Computed values

Ti3Ru2Au (P4/mmm), neutral Au vacancy, 24-atom cell, from the pure elements | MACE-MPA-0 (machine-learned potential) | E_form 1.79 eV
Ta3W5C3N5 (Pm), neutral C monovacancy (VC) (next to 3 Ta and 2 W), 32-atom cell, from the pure elements | DFT (PBEsol) | E_form 0.87 eV
MnSn4Te5 (I4), neutral Cu interstitial, 30-atom cell, from the pure elements | DFT (PBEsol) (remark: not the ground state) | E_form 1.08 eV
In5AlAs2Sb4 (Pm), neutral Sb-on-In antisite (site 3 of 5), 24-atom cell, from the pure elements | r2SCAN+D3(BJ)-ATM (remark: doubtful) | E_form 1.82 eV
SrPbTeO6 (P312), neutral Pb interstitial (Pb_i), 27-atom cell, from the pure elements | r2SCAN meta-GGA | E_form 0.44 eV
Cd6SSe5 (P31m), neutral S on the Se site (SSe) (site 1 of 2), 36-atom cell, from the pure elements | r2SCAN+D4 (remark: doubtful: it includes the strain energy of another functional's geometry) | E_form -0.17 eV
NbW3Se5Te3 (Cm), neutral Te vacancy (site 3 of 3), 24-atom cell, from the pure elements | PET-MAD-S 1.6 (machine-learned potential) (remark: doubtful: it includes the strain energy of another functional's geometry) | E_form 2.40 eV
V2MoAu (P4/mmm), neutral vanadium on the Mo site, 32-atom cell, from the pure elements | DFT (PBEsol) | E_form 0.01 eV
MgAg6Bi (P-6m2), neutral Ag monovacancy (VAg) (site 2 of 2), 24-atom cell, from the pure elements | TM (remark: doubtful: it includes the strain energy of another functional's geometry) | E_form 0.82 eV
Cd2Hg2ZnS5 (Cm), neutral Cd vacancy (site 1 of 2), 50-atom cell, from the pure elements | r2SCAN meta-GGA (remark: doubtful) | E_form 4.01 eV
Au4In2Sb (P21/m), neutral In on the Au site (InAu) (10-fold site), 28-atom cell, from the pure elements | SG4 (remark: doubtful: it includes the strain energy of another functional's geometry) | E_form -0.13 eV
La2Cl5At (Pm), neutral Cl monovacancy (VCl) (site 5 of 5), 32-atom cell, from the pure elements | HSE06 hybrid DFT (remark: doubtful: this method may have relaxed the cell to another structure than the given one) | E_form 4.03 eV